Calculated properties

r2SCAN+rVV10 predicts that NaYIn2Br6 (R3) has a m*_DOS (electrons) of 1.1 m_0, a 300 K effective density of conduction-band states N_C of 3.1e+19 cm^-3, an energy of the next conduction band above the lowest one of 0.28 eV, a hole effective mass m_p* of 3.1 m_0, a hole DOS effective mass of 4.1 m_0 and an effective DOS N_v (T = 300 K) of 2.1e+20 cm^-3.
DFT (r2SCAN) predicts that O11SrTa2V2 (Cm, no. 8) has a m*_DOS (electrons) of 1.5 m_0, a 300 K effective density of conduction-band states N_C of 4.5e+19 cm^-3, an energy of the next conduction band above the lowest one of 0.03 eV, a hole effective mass m_p* of 3.2 m_0, a hole DOS effective mass of 4.5 m_0 and an effective DOS N_v (T = 300 K) of 2.4e+20 cm^-3.
r2SCAN+U gives MnNa2O4Zn (P2/m, no. 10) a m*_DOS (electrons) of 3.8 m_0, a 300 K effective density of conduction-band states N_C of 1.9e+20 cm^-3, an energy separation to the next conduction band of the same spin of 0.75 eV, a hole effective mass m_p* of 1.6 m_0, a hole DOS effective mass of 3.3 m_0 and an effective DOS N_v (T = 300 K) of 1.5e+20 cm^-3.
DFT (r2SCAN) gives CaO6Pb2Pu (P21/c, no. 14) a m*_DOS (electrons) of 6.6 m_0, a 300 K effective density of conduction-band states N_C of 4.3e+20 cm^-3, an energy separation to the next conduction band of the same spin of 0.00 eV, an energy distance to the bottom of the conduction band of opposite spin of 0.59 eV, a hole effective mass m_p* of 4.7 m_0 and a hole DOS effective mass of 3.8 m_0.
r2SCAN+rVV10 predicts that RbAg3Br4 (I-42m) has a m*_DOS (electrons) of 0.27 m_0, a 300 K effective density of conduction-band states N_C of 3.6e+18 cm^-3, an energy of the next conduction band above the lowest one of 2.62 eV, a hole effective mass m_p* of 1.0 m_0, a hole DOS effective mass of 1.3 m_0 and an effective DOS N_v (T = 300 K) of 3.9e+19 cm^-3.
r2SCAN+rVV10 gives Cs2NaSe4V (P21/m, no. 11) a m*_DOS (electrons) of 6.1 m_0, a 300 K effective density of conduction-band states N_C of 3.7e+20 cm^-3, an energy of the next conduction band above the lowest one of 0.00 eV, a hole effective mass m_p* of 1.2 m_0, a hole DOS effective mass of 2.6 m_0 and an effective DOS N_v (T = 300 K) of 1e+20 cm^-3.
r2SCAN+rVV10 gives C10H12FNO3 (P21, no. 4) a m*_DOS (electrons) of 2.5 m_0, a 300 K effective density of conduction-band states N_C of 9.7e+19 cm^-3, an energy of the next conduction band above the lowest one of 0.61 eV, a hole effective mass m_p* of 10 m_0, a hole DOS effective mass of 11 m_0 and an effective DOS N_v (T = 300 K) of 9e+20 cm^-3.
r2SCAN+rVV10 predicts that C8H14NO7V (P-1, no. 2) has a m*_DOS (electrons) of 30 m_0, a 300 K effective density of conduction-band states N_C of 4.1e+21 cm^-3, an energy of the next conduction band above the lowest one of 0.01 eV, a hole effective mass m_p* of 42 m_0, a hole DOS effective mass of 15 m_0 and an effective DOS N_v (T = 300 K) of 1.5e+21 cm^-3.